First-principles data

| crystal | symmetry | theory | G [GPa] | Young's modulus [GPa] |
|---|---|---|---|---|
| Y4ON3 | R-3m | r2SCAN+rVV10 | 120 | 291 |
| Co7Na3O14 | Cm, No. 8 | r2SCAN+U+rVV10 | 46 | 120 |
| Al16La3Nb8Th | I4/mmm, No. 139 | r2SCAN | 64 | 160 |
| LaO6SbTi | P2/c, No. 13 | r2SCAN | 53 | 141 |
| AlB2O6Sc | R-3, No. 148 | r2SCAN | 112 | 284 |
| Ac7ZnGa3ThN12 | P-1 | r2SCAN+rVV10 | 63 | 162 |
| AgMn2Si2Te6 | P-31c, No. 163 | r2SCAN | 17 | 44 |
| BiF13O3Zn7 | P21, No. 4 | r2SCAN+rVV10 | 38 | 102 |
| BiRh2Te3 | P21, No. 4 | r2SCAN | 56 | 141 |
| Fe9Ni8Te4 | P4/m, No. 83 | r2SCAN | 37 | 97 |
| AsB4P3 | P-43m, No. 215 | r2SCAN+rVV10 | 164 | 369 |
| InMg3NaTe5 | P213, No. 198 | PBEsol | 10 | 25 |
| inverse trirutile Cr2O6W | P42/mnm, No. 136 | r2SCAN | 114 | 295 |
| CNTiV | R3m, No. 160 | r2SCAN | 204 | 491 |
| N2Pb2Sc3 | P-3m1, No. 164 | r2SCAN | 62 | 153 |
| C10InN20Zn9 | P1, No. 1 | r2SCAN | 23 | 62 |
| BeCa2P2 | Ibam, No. 72 | r2SCAN+rVV10 | 44 | 108 |
| N3TaTi2 | Immm, No. 71 | r2SCAN | 186 | 466 |
| ScAs | P63/mmc | PBEsol | 58 | 143 |
| BBe2N4P | P21/c, No. 14 | r2SCAN | 209 | 492 |
| Hf2LiS4 | Fd-3m, No. 227 | r2SCAN+rVV10 | 24 | 64 |
| cadmium orthosilicate (Cd2SiO4) | R-3, No. 148 | r2SCAN+rVV10 | 15 | 40 |
| Tl3ScIn2Se6 | C2/m | r2SCAN+rVV10 | 23 | 60 |
| K4S21Sc14 | C2/m, No. 12 | r2SCAN | 30 | 74 |
| AgRh2Sn | Fm-3m, No. 225 | r2SCAN | 61 | 165 |
| CdF7PmSr | P-1, No. 2 | r2SCAN+rVV10 | 42 | 111 |
| Ba2HfO4 | I4/mmm | r2SCAN | 62 | 159 |
| Ti12Ta6Sn5C12Sb4 | P-62m | r2SCAN | 50 | 132 |
| GdCuHg6Zn8Se8S8 | Cm | r2SCAN+rVV10 | 18 | 49 |
| Ba3Ir4Mg4 | I4/mmm, No. 139 | r2SCAN+rVV10 | 29 | 74 |
| Hf4N5Zr2 | C2/m, No. 12 | PBEsol | 134 | 340 |
| Ti5Re3Cd2 | P4mm | r2SCAN+rVV10 | 69 | 179 |